Simulation summary

Q: What does r²SCAN+U+rVV10 shifted to the HSE06 gap give for CrTa2F12 (P-1)?
A: The direct absorption onset at α = 1 μm⁻¹ is 3.62 eV, the computed blueshift of the absorption onset from the bandgap is 0.07 eV, the direct absorption onset at α = 10 μm⁻¹ is 8.86 eV, the α<sub>direct</sub> at λ = 589 nm is 0.00 per μm and the theoretical maximum power conversion efficiency of a 0.5 μm thick solar cell from direct absorption is 0.4 %.

Q: What does r²SCAN shifted to the HSE06 gap give for Zr<sub>2</sub>ON<sub>2</sub> (C2/m, #12)?
A: The direct absorption onset at α = 1 μm⁻¹ is 3.04 eV, the computed blueshift of the absorption onset from the bandgap is 0.22 eV, the direct absorption onset at α = 10 μm⁻¹ is 3.37 eV, the α<sub>direct</sub> at λ = 589 nm is 0.00 per μm and the theoretical maximum power conversion efficiency of a 0.5 μm thick solar cell from direct absorption is 3.7 %.

Task: estimate the r²SCAN+U shifted to the HSE06 gap result for Cs<sub>2</sub>LiMo<sub>3</sub>F<sub>12</sub> (R-3m, #166).
Answer: direct absorption onset at α = 1 μm⁻¹ 4.40 eV, computed blueshift of the absorption onset from the bandgap 0.89 eV, direct absorption onset at α = 10 μm⁻¹ 7.51 eV, α<sub>direct</sub> at λ = 589 nm 0.00 per μm and theoretical maximum power conversion efficiency of a 0.5 μm thick solar cell from direct absorption 0.0 %

Q: What does r²SCAN+U shifted to the HSE06 gap give for Ac<sub>2</sub>CoFeO<sub>6</sub> (P4/mmm, #123)?
A: The direct absorption onset at α = 1 μm⁻¹ is 3.19 eV, the computed blueshift of the absorption onset from the bandgap is 0.39 eV, the direct absorption onset at α = 10 μm⁻¹ is 3.45 eV, the α<sub>direct</sub> at λ = 589 nm is 0.00 per μm and the theoretical maximum power conversion efficiency of a 0.5 μm thick solar cell from direct absorption is 3.3 %.

Task: estimate the r²SCAN+U shifted to the HSE06 gap result for Li<sub>5</sub>FeSi<sub>2</sub>O<sub>8</sub> (C2, #5).
Answer: direct absorption onset at α = 1 μm⁻¹ 4.12 eV, computed blueshift of the absorption onset from the bandgap 0.10 eV, direct absorption onset at α = 10 μm⁻¹ 4.44 eV, α<sub>direct</sub> at λ = 589 nm 0.00 per μm and theoretical maximum power conversion efficiency of a 0.5 μm thick solar cell from direct absorption 0.0 %

Task: estimate the r²SCAN+rVV10 shifted to the HSE06 gap result for C<sub>7</sub>H<sub>17</sub>NO<sub>2</sub>Si (P2<sub>1</sub>, #4).
Answer: direct absorption onset at α = 1 μm⁻¹ 6.85 eV, computed blueshift of the absorption onset from the bandgap 0.32 eV, direct absorption onset at α = 10 μm⁻¹ 7.55 eV, α<sub>direct</sub> at λ = 589 nm 0.00 per μm and theoretical maximum power conversion efficiency of a 0.5 μm thick solar cell from direct absorption 0.0 %

Q: What does r²SCAN shifted to the HSE06 gap give for ScWN<sub>3</sub> (P2<sub>1</sub>/m, #11)?
A: The direct absorption onset at α = 1 μm⁻¹ is 2.83 eV, the computed blueshift of the absorption onset from the bandgap is 0.23 eV, the direct absorption onset at α = 10 μm⁻¹ is 3.09 eV, the α<sub>direct</sub> at λ = 589 nm is 0.00 per μm and the theoretical maximum power conversion efficiency of a 0.5 μm thick solar cell from direct absorption is 6.1 %.

Task: estimate the r²SCAN+rVV10 shifted to the HSE06 gap result for Eu<sub>4</sub>OCl<sub>6</sub> (P6<sub>3</sub>mc, #186).
Answer: direct absorption onset at α = 1 μm⁻¹ 3.44 eV, computed blueshift of the absorption onset from the bandgap 0.18 eV, direct absorption onset at α = 10 μm⁻¹ 3.63 eV, α<sub>direct</sub> at λ = 589 nm 0.00 per μm and theoretical maximum power conversion efficiency of a 0.5 μm thick solar cell from direct absorption 1.5 %